Formula; Space group; Case; Theory; Remark; Result
gaseous Ag(PF3)⁻; -; anion of: (trifluorophosphine)silver; ωB97M-V//ωB97X-D3(BJ); -; ground-state 2S + 1 value 1
the aqueous reaction SiF2(SiH3)2 + H2O2 → SiF2(SiH3)(OSiH3) + H2O; -; undissociated molecules at 1 mol/L in pure water, no explicit solvent; PBE0-D3(BJ)/SMD//B3LYP-D4; checked against only a few measurements; Gibbs free energy change for the reaction at 25 °C -523.6 kJ/mol
(101) face of α-cristobalite (SiO₂) bearing 4.9 single silanol groups per square nanometer; -; full inhibitor layer of (dimethylamino)trimethylsilane (bound by SiMe3(NMe2) + H* → SiC3H9* + C2H7N), surface cell area 1.63 nm², 2.5 molecules nm⁻²; rev-vdW-DF2//r²SCAN+rVV10; r2SCAN+rVV10 missed its lab check on layers' densities and losses; "mean ΔEr per molecule -0.90 eV; ΔE_rxn for re-adsorbing the most weakly bound molecule -0.88 eV"
Ru(0001), with a quarter layer of O in hcp hollows (2×2); -; reaction ZnEt2 → ZnEt* + Et* (dissociative adsorption), 1.01 nm² cell; r²SCAN+rVV10; "not checked against measurements; crowded by its periodic images"; adsorption energy of the reactant before it reacts (negative values mean binding) -1.51 eV
LuIrSn intermetallic; P6̄2m; after r2SCAN structural relaxation; LAK + Boltzmann transport with a constant mean free path; not checked against measurements; "orbital MR (B ⊥ I, Bλ = 100 T nm, three-axis average) 1.6 %; orbital MR (B ⊥ I, Bλ = 1000 T nm, three-axis average) 35 %; longitudinal orbital MR (three-axis average, field × mean free path = 100 T nm) 0.76 %; longitudinal orbital MR (three-axis average, field × mean free path = 1000 T nm) 14 %"
gas-phase dissociative electron attachment e⁻ + iBu → iPr + CH2⁻; -; parent molecule: isobutyl radical; ωB97M-V//ωB97X-D3(BJ); not checked against measurements; reaction threshold energy from thermochemistry at 0 K 3.44 eV
isolated Si⁰–Cs⁰ atom pair; -; lowest-energy state found, with respect to the isolated atoms; scalar-relativistic LDA; not checked against measurements; "interatomic potential at 0.25 Å 8065.9 eV; interatomic potential at 0.3 Å 5375.6 eV; interatomic potential at 0.35 Å 3680.9 eV; interatomic potential at 0.4 Å 2579.9 eV; interatomic potential at 0.45 Å 1868.6 eV; interatomic potential at 0.5 Å 1397.8 eV"
elementary step Si₂H₆* → SiH₃SiH₂* + H* on Cl-covered Mo(110) with 8.9 preadsorbed Cl atoms per nm²; -; A = 1.12 nm²; optB88-vdW//rev-vdW-DF2; "the same calculation in rev-vdW-DF2 missed its lab check on clean surfaces' barriers; the layer rearranges into a higher form than its reference, and a lower one may exist; the barrier may be far too high, as the top wasn't joined to the reactant; getting through the layer probably has a higher barrier; no saddle, as the path falls straight to the products"; E_max of the proposed path vs. gas-phase reactant 0.44 eV
polar orthorhombic (Pca21) HfO2 with Mo on 12.5% of the cation sites and compensating vacancies on 6.25% of the cation sites; -; stress-free, one quasi-random Hf26Mo4O64 cell, uniform polarization reversal with oxygen crossing the cation planes, through Pbcm; GGA-PBEsol; not checked against measurements; "polarization switching barrier 129.3 meV per formula unit; energy offset of the reversed-polarization state from the starting state, without dopant migration -0.1 meV per formula unit; c-axis spontaneous polarization, half the polarization change on switching 79.2 μC/cm²"
Cu; Fm-3m; extrinsic stacking fault on (111); LDA on r²SCAN geometries; not checked against measurements; planar fault energy 52.4 mJ/m²
reaction of adsorbed SiH₄ with adsorbed Cl to give adsorbed SiH₃ and HCl on silicon-terminated PtSi(011) (lattice constants b < a < c); -; -; RPBE//rev-vdW-DF2; a lower path, on which other bonds change too, may exist; Ea relative to separately adsorbed reactants 1.52 eV
initially bare Al(110), after adsorbing 4.4 O per nm²; -; removal of one surface atom as Al(g), 0.90 nm² cell; RPBE//r²SCAN+rVV10; "not checked against measurements; a rebuilt layer, which a real surface needn't reach; an upper bound"; energy of removal at the most favourable site found, using surface ligands where any are needed 3.55 eV
W₅Si₃ (pentatungsten trisilicide); I4/mcm; oxygen displaced off-center from the silicon lattice site, silicon site, Wyckoff 4a; RPBE; not checked against measurements; "formation energy above that of the most favorable O site, at the W-rich extreme where the formation energy of a native defect falls to zero 0.00 eV; formation energy above that of the most favorable O site, at the Si-rich extreme where the formation energy of a native defect falls to zero 1.20 eV; ΔEf relative to the most stable O site (midpoint chemical potentials) 0.49 eV"
silicon-I; -; vanadium at an interstitial site, charge 0, spin 5/2, about Td symmetry, nucleus: Si with 4 Si at 2.31 to 2.35 Å, 4.8 Å from the atom with the most spin, mean of 4 alike; PBEsol on HSE06 geometries; "the ground state is unsure; the isotropic part lacks core polarization"; "²⁹Si Fermi contact term -3.48 MHz; b(²⁹Si) (A∥ = a + 2b) -0.29 MHz"
AlN(0001), with NH2 on three in four of the top Al atoms and NH3 on the rest; -; "C atom (in C5HF6O2, which has no bond to the surface; bonded to O and 2 C; one of 2 alike) of reacted hexafluoroacetylacetone (enol) (split into C5HF6O2 (with no bond to the surface) and H (on N)), coverage 1.00 per nm²"; r²SCAN+rVV10; "the slab has an unscreened polarization field; other products may be lower"; "d(C–O) 1.23 Å; d_min(C–C) 1.41 Å; max. C-C bond distance 1.56 Å; Δz above the uppermost heavy atom of the adsorbate-free surface 3.0 Å"
H_i in a-In-Ga-Zn-O (In:Ga:Zn = 1:3:6); -; charge state -1, H bonded to Ga (1.60 Å) and Zn (1.91 Å), closest O 2.45 Å away from H; r2SCAN meta-GGA; "a learned potential made the glass; this method's wavenumbers just missed their lab check"; "highest-frequency H vibrational mode (harmonic) 1722 1/cm; Bader charge on H -0.44 e"
gaseous AlH(OiPr); -; name: hydrido(isopropoxo)aluminium; ωB97M-V//ωB97X-D3(BJ); -; "aluminum 3p content of the orbital containing the added electron in the relaxed negative ion 46 %; aluminum 3s content of the orbital containing the added electron in the relaxed negative ion 34 %; hydrogen 1s content of the orbital containing the added electron in the relaxed negative ion 14 %; rms radius of the anion orbital holding the extra electron after geometry relaxation 2.0 Å"
GaN (gallium nitride); P6₃mc; hexagonal wurtzite, tensile loading parallel to [21̄1̄3], cell otherwise free to deform; r2SCAN meta-GGA; -; "transverse strain along [011̄0] at 1% tensile strain -0.2 %; transverse strain along [011̄0] at 2.5% tensile strain -0.4 %; transverse strain along [011̄0] at 5% tensile strain -0.8 %; transverse strain along [011̄0] at 7.5% tensile strain -1.1 %; transverse strain along [011̄0] at 10% tensile strain -1.3 %; transverse strain along [011̄0] at 12.5% tensile strain -1.4 %"
ScRuSi; Pnma; (111) top surface, current in that plane and perpendicular to [1-10], single crystal with fully diffuse surfaces; r²SCAN + a Boltzmann size-effect model; "not checked against measurements; its bulk resistivity comes from a calculation that missed its lab check"; "electrical resistivity as a 5 nm thin film at 295 K 83.4 uOhm cm; electrical resistivity as a 10 nm thin film at 295 K 75.7 uOhm cm; electrical resistivity as a 20 nm thin film at 295 K 72.1 uOhm cm"
antiparallel bilayer of GaSe-type AlTe on InSe in AbbA CbbC stacking; -; sites labeled bottom to top, uppercase for anions and lowercase for cations, strained to the same lattice parameter; rev-vdW-DF2; not checked against measurements; "potential step ΔV (upper minus lower vacuum) 184.8 mV; interlayer shear phonon frequency with the layers treated as rigid 14.4 1/cm; rigid-layer breathing mode frequency 23.1 1/cm"
bare bixbyite In2O3(111); -; top In atom (originally bonded to 5 O) carrying 2 hfac (the surface has 2 H on its O atoms), 1.78 nm² cell; r²SCAN+rVV10; a state may be metastable; "atomic charge of In from Bader analysis 2.00 e; total Bader charge of the ligands -1.63 e; Δz of the In atom (positive outward) 0.29 Å; smallest bond length linking the indium atom to the surface 2.07 Å; Nb(In–surface), remaining 5"
bulk LaF3; P-3c1; etch reaction LaF3(s) + 2 THF(g) → LaF3(THF)2(g); RPBE//r²SCAN+rVV10; only r2SCAN+rVV10 has a lab check's verdict; overall ΔE per removed atom 1.25 eV
gas-phase dissociation PhPO3H2⁺ → C6H6O3P⁺ (SMILES [O]P(=O)(O)c1ccccc1) + H; -; parent molecule: phenylphosphonic acid; ωB97M-V//ωB97X-D3(BJ); "not checked against measurements; a ground state's spin is unsure"; E_diss at 0 K 5.16 eV
monoclinic zirconia; -; F atom occupying an O lattice site (F_O), charge 0, spin 1/2, on the O site with 3 Zr at a mean 2.09 Å, about C1 symmetry, nucleus: Zr with 7 O at 2.08 to 2.27 Å, 3.25 Å from the atom with the most spin; DD-PBE0 on HSE06 geometries; "hardly checked against measurements for such a metal; much of the isotropic part may be the PAW potential's error; the isotropic part is numerically unsure by about 3 MHz; the orbital term is left out, and may be large; the isotropic part lacks core polarization"; ⁹¹Zr Fermi contact term A_iso 31.2 MHz